DFT results

LDA gives GeTe (germanium monotelluride) [F-43m] (remark: doubtful: it includes the strain energy of another functional's geometry) a ΔE relative to R3m of 345.2 meV atom⁻¹.
LDA predicts that HfZrS3Se [P3m1] (+1.2% biaxial strain in the (0001) plane) has a calculated smallest direct gap of 1.171 eV.
LAK predicts that Hf2VN3 [P-3m1] (-2.4% biaxial strain in the (11-20) plane) has a density of electronic states g(E) within roughly 0.4 eV on either side of the Fermi level of 0.388 states/eV per atom.
PW91 gives RhNiAl2 [P4/mmm] a density of electronic states g(E) within roughly 0.2 eV on either side of the Fermi level of 0.418 states/eV per atom and an average vF of 4.807 10⁵ m/s.
GFN1-xTB (tight binding) predicts that WMoS2Se2 [P3m1] (-2.4% biaxial strain in the (0001) plane) has a lowest q = 0 optical phonon frequency ν_opt (minus sign if imaginary) of 23.82 1/cm.
HSEsol predicts that MgZnO2 [R-3m] has a calculated band gap Eg of 4.34 eV. As measured, Mg0.5Zn0.5O (alloy) has a band gap of 4.5 eV (film).
GGA-PBEsol predicts that Ba3GeS4 [Pm-3m] has a mean atomic volume of 29.7 Å^3/atom.
r²SCAN predicts that CuMnTaO4 [P4_322] has a maximum local spin moment of 4.500 μB.
r²SCAN predicts that Fe2Au3Ni3 [Pmmm] has a net magnetization of 1.10 μ_B/atom.
LDA gives In2FBr [P4/mmm] a mean atomic volume of 27.2 Å^3/atom.
MACE-MPA-0 (machine-learned potential) predicts that Ta [Im-3m] (at 2 GPa) has a Voigt–Reuss–Hill shear modulus of 36.93 GPa, an aggregate Young's modulus Y (VRH) of 104.9 GPa, a single-crystal elastic constant C11 of 260.0 GPa, a single-crystal elastic constant C12 of 197.3 GPa, a single-crystal elastic constant C44 of 41.19 GPa and a ν (Hill average) of 0.420. Measurements on Ta (Im-3m) at ambient pressure find a shear modulus of 68.9 GPa, a Young's modulus of 186 GPa (bulk) and a C11 of 260.9 GPa (single crystal, 300 K, adiabatic). Measurements on Ta (bcc, Im-3m) at ambient pressure find a C12 of 160 GPa (single crystal), a C44 of 82 GPa and a Poisson's ratio of 0.342 (298 K).
GGA-PBEsol gives Ge4SSe3 [P4/mmm] a Voigt–Reuss–Hill shear modulus of 50.49 GPa, an aggregate Young's modulus Y (VRH) of 121.4 GPa, a single-crystal elastic constant C11 of 132.6 GPa, a single-crystal elastic constant C12 of 64.73 GPa, a single-crystal elastic constant C13 of 6.57 GPa and a single-crystal elastic constant C33 of 191.0 GPa.